Calculated properties

At the HSE06 level, a strontium-for-gallium substitution (SrGa) in wurtzite GaN (space group P6_3mc) (most stable configuration of each charge state) (remark: not checked against measurements) shows a relaxation volume (charge -1, Fermi level at the valence band top) of 15.6 Å³, a relaxation volume (charge -1, Fermi level at the conduction band bottom) of 9.5 Å³, a slope of the formation energy with tensile biaxial strain in the (001) plane (charge -1, Fermi level at the valence band top) of -307 meV/% and a slope of the formation energy with tensile strain under uniaxial stress along [100] (charge -1, Fermi level at the valence band top) of -104 meV/%.
At the r2SCAN+rVV10 level, the reaction SiHCl* → Si* + HCl(g) (elimination from an adsorbed fragment; the group's Cl leaves with one of its own H atoms) bridging neighbouring atoms of two dimers in one row (Si and Si) on otherwise adsorbate-free Si(001)-(2×1) (A = 2.36 nm² per surface cell) (remark: not checked against measurements; a state with two lone dangling bonds may have a lower, spin-polarized form; the products lie above the transition state; the saddle covers only part of the step) shows an activation barrier of 1.06 eV and an overall barrier (largest rise from any state to a later one, desorption included) of 2.22 eV.
According to r2SCAN-D4//ωB97X-D3(BJ), the gas-phase dissociation [ZnF2]2 → ZnF2 + ZnF2 (remark: not checked against measurements) has a bond dissociation energy at 0 K of 1.31 eV.
According to HSE06 (relaxed in HSE06) + transition-state theory with r2SCAN prefactors, oxygen vacancy in 4:2:3 amorphous In-Ga-Zn oxide (In:Ga:Zn cation ratio) (structure 2, 168 atoms per cell) (remark: a learned potential made the glass; not checked against measurements) has an activation energy of the defect's diffusivity (charge +2, 100 to 400 °C) of 1.18 eV and a log10 of the diffusivity's Arrhenius prefactor in cm²/s (charge +2, 100 to 400 °C) of -1.0.
According to HSE06 ΔSCF on r2SCAN+rVV10 geometries, a surface Ge atom (bonded to 3 Ge, and to Hf of the adsorbate; 0.3 Å below the adsorbate-free surface's top heavy atom) beside the adsorbed product of the step HfCl4 → HfCl3* + Cl* on bare Ge(100), with buckled dimers (p(2×2)) (coverage 0.78 per nm²) (remark: its lab check passed, but had no case like this; a 3p hole stands in for the 3d one; the product may have lower forms) has a core-level Ge 3d5/2 binding energy (from the vacuum level of the adsorbate-free surface, calibrated to one measured line) of 33.57 eV and a core-level Ge 3d5/2 binding-energy shift (relative to the substrate's own line) of -0.25 eV.
At the ωB97X-D3(BJ) (ωB97X-V for some structures) level, the gas-phase oxidative addition Ru(PhEt) + NH3 → RuH(PhEt)(NH2) (PhEt: ethylbenzene) shows an activation entropy at 298 K and 1 bar (from separated reactants, singlet path) of -164.3 J/(mol K) and a zero-point contribution to the activation enthalpy (from separated reactants, singlet path) of 0.1 kJ/mol.
At the PBEsol level, w-ZnO:Cd with Cd at 25% of cation sites (film orientation (0001), +3% biaxial strain, Zn36Cd12O48 simulation cell, one quasi-random structure) (remark: not checked against measurements; the gap is narrow, which makes responses unsure) shows an electromechanical coupling kt² of 18.8 %.
At the r2SCAN+rVV10 level, hexagonal wurtzite AlN containing lanthanum on 25% of cation sites, arranged as whole columns along [0001] (Al36La12N48 periodic cell, no epitaxial constraint, relaxed lattice) (remark: this method missed its lab check) shows an electromechanical coupling kt² of 1.5 %.
At the RPBE ΔSCF on r2SCAN+rVV10 geometries level, an N atom (bonded to 2 H and C) of gaseous isopropylamine (iPrNH2) (isolated molecule) shows a core-level N 1s binding energy (from the vacuum level, calibrated to one measured line) of 404.65 eV and a core-level N 1s binding-energy shift (relative to N bonded to 3 H in gaseous NH3) of -0.87 eV.
According to r2SCAN + T-matrix and Boltzmann transport, an arsenic-for-oxygen substitution (AsO) in MgO (space group Fm-3m) (defect charge -1, carrier-phonon scattering not included) (remark: this method missed its lab check on dopants that give free carriers; the defect's scattering is probably a little low) has a lattice thermal conductivity at 300 K (1e17 defects/cm³) of 53.7 W/(m K), a lattice thermal conductivity at 300 K (1e18 defects/cm³) of 53.3 W/(m K), a lattice thermal conductivity at 300 K (1e19 defects/cm³) of 49.9 W/(m K), a lattice thermal conductivity at 300 K (1e20 defects/cm³) of 35.5 W/(m K) and a lattice thermal conductivity at 300 K (1e21 defects/cm³) of 16.3 W/(m K).
At the rev-vdW-DF2 level, the reaction Mo((CH3)3CN)2* → Mo(CH3C(CH2)(CH3)N)((CH3)3CN)* + H* on Si-terminated hexagonal MoSi2(10-11) (remark: this method missed its lab check) shows an activation barrier from the adsorbed reactant of 1.36 eV.
According to ωB97M-V/SMD//B3LYP-D4 with 12 explicit outer waters and a learned potential's vibrations, the aqueous conversion of [Pb(H3SiO4)(H2O)3]⁺ (seesaw, singlet, ligand bound by 1 O, protonated at O ×3) to [Pb(H3SiO4)(H2O)4]⁺ (square pyramidal, singlet, ligand bound by 1 O, protonated at O ×3) (balanced by liquid water; ligand, in any protonation state: silicate) (remark: not checked against measurements; unsure by about 10 kJ/mol) has a standard Gibbs energy change at 25 °C of 4.0 kJ/mol.
At the B2GP-PLYP-D3(BJ)//ωB97X-D3(BJ) level, the gas-phase ion-pair formation e⁻ + iPrNH2 → (CH3)2CNH2⁺ + H⁻ + e⁻ (parent molecule: isopropylamine) (remark: not checked against measurements) shows a thermochemical threshold energy at 0 K of 8.45 eV.
According to r2SCAN+rVV10, wurtzite AlN with Sc on 50% of the cation sites ((0001) film at 0% biaxial strain, one quasi-random Al24Sc24N48 cell) has a mean Bader charge of Al of 2.49 e, a mean Bader charge of Sc of 1.88 e and a mean Bader charge of N of -2.19 e.
At the PW6B95-D3(BJ)//ωB97X-D3(BJ) level, the reactant complex of the gas-phase protolysis Al(CH3)3 + H2O2 → Al(CH3)2(OOH) + CH4 (singlet) (remark: not checked against measurements) shows an enthalpy at 298 K relative to the separated reactants of -61.2 kJ/mol.
According to ωB97X-D3(BJ), the transition state of the gas-phase insertion WF6 + SiCl2 → W(SiCl2F)F5 (singlet path) has a W-F distance (breaking bond) of 1.90 Å, a W-F Mayer bond order (breaking bond) of 0.84, a W-Si distance (forming bond) of 3.22 Å, a W-Si Mayer bond order (forming bond) of 0.20, a Si-F distance (forming bond) of 2.38 Å and a Si-F Mayer bond order (forming bond) of 0.14.
At the r2SCAN level, a phosphorus–fluorine defect pair (PC–FC) in 4H-SiC (most stable configuration of each charge state) (remark: not checked against measurements) shows a relaxation volume (charge 0) of 17.4 Å³, a slope of the formation energy with tensile biaxial strain in the (001) plane (charge 0) of -176 meV/%, a slope of the formation energy with tensile strain under uniaxial stress along [100] (charge 0, minimum over orientations) of -178 meV/% and a slope of the formation energy with tensile strain under uniaxial stress along [100] (charge 0, maximum over orientations) of 3 meV/%.
At the r2SCAN+rVV10//rev-vdW-DF2 level, the CH3CC* + O* → CH2CC* + OH* step on the (111) surface of Cu (remark: not checked against measurements) shows a reaction energy (each species adsorbed separately) of -0.05 eV.
At the HSE06 level, wurtzite Al0.67Sc0.33N with O on 6.25% of the anion sites and compensating vacancies on 2.08% of the cation sites (stress-free, one quasi-random Al31Sc16N45O3 cell, single domain) (remark: the same calculation in r2SCAN+rVV10 missed its lab check) shows a piezoelectric constant d33 of 20.1 pm/V, a piezoelectric constant d31 of -7.1 pm/V, a piezoelectric constant d15 of -2.3 pm/V and a piezoelectric constant d33,f of a clamped film (along c) of 11.51 pm/V.
At the LAK ΔSCF on r2SCAN geometries level, an O atom (of a hydroxyl; neighbours In at 2.09 Å (which has 5 O), Zn at 2.09 Å (4 O), In at 2.27 Å (6 O); H at 1.001 Å; 1.0 Å from the defect) at interstitial H (charge +1; as a hydroxyl; nearest metals In at 2.4 Å, In at 2.7 Å, Zn at 2.8 Å, Ga at 2.8 Å and In at 2.9 Å) in InGaZnO4 in the amorphous phase (remark: a learned potential made the glass; without the cell's charged background, about 0.2 eV higher per unit of positive charge) shows a core-level O 1s binding-energy shift (relative to its element's mean in the defect-free film) of 1.54 eV.
At the HSE06 ΔSCF level, a Si atom (bonded to 4 O at 1.60 to 1.65 Å; 1.2 Å into the amorphous SiO2 from the interface) in a stack of bilayer of a-Y2O3 on top of a-SiO2 (remark: atoms' shifts narrowly missed their lab check; one small model of the interface; the frozen core made Si's shifts 12% too large in test molecules) shows a core-level Si 2p binding-energy shift (relative to the mean line inside the amorphous SiO2) of -0.57 eV.
According to r2SCAN+rVV10, 6-atom indium cluster on the (0001) surface of ruthenium (most stable structure located, not reacted with the substrate) (remark: this method missed its lab check; a larger cell may hold a lower, longer shape; the program warned about an electronic state) has a binding energy per atom against isolated adatoms (positive if bound) of 0.17 eV and an energy to detach one atom as an isolated adatom of 0.39 eV.
At the transition-state theory on HSE06-D3(BJ)//r2SCAN+rVV10 level, the reaction O-H* + Ru(tmm)(CO)3 → O-Ru(CO)3(tmm·H)* (Ru(tmm)(CO)3 = tricarbonyl(trimethylenemethane)ruthenium) at a full inhibitor layer of butyl(dimethylamino)dimethylsilane (bound by SiMe2(nBu)(NMe2) + H* → SiC6H15* + C2H7N; 2.1 per nm²), less one molecule per cell, on amorphous SiO2 with 4.1 OH per nm² (1.45 nm² cell, gas at 10 Pa) (remark: not checked against measurements; from a constrained structure, not a true saddle; one patch of a glass that a learned potential made; the slab has a lower form; with estimated vibrations) shows a Arrhenius activation energy of the reaction from the adsorbed state (250 °C) of 1.33 eV, a log10 of the rate constant of the reaction from the adsorbed state in s⁻¹ (250 °C) of -0.8, a log10 of the reverse rate constant in s⁻¹ (250 °C) of 1.3 and a log10 of the forward rate per site in s⁻¹, ignoring the reverse reaction (250 °C) of -8.3.
At the r2SCAN level, an H atom (neighbours In at 1.76 Å (which has 4 O), Zn at 1.93 Å (3 O); nearest O at 2.41 and 2.43 Å) at an O vacancy holding one H (charge -1; as H on metal; the missing O was bonded to 2 In, 1 Ga and 1 Zn; nearest metals In at 2.0 Å, Zn at 2.0 Å, Ga at 2.5 Å, In at 2.6 Å and Zn at 3.1 Å) in amorphous In-Ga-Zn-O (In:Ga:Zn = 1:3:6) (remark: such values missed their lab check, which had only other elements; a learned potential made the glass; the structure isn't a minimum in HSE06; metals trap two of the electrons, and in HSE06 such forms are almost never as stable as charge +1; includes a lasting rearrangement of the glass) shows a quadrupole coupling C_Q of ²H of 0.061 MHz and a field-gradient asymmetry η of 0.12.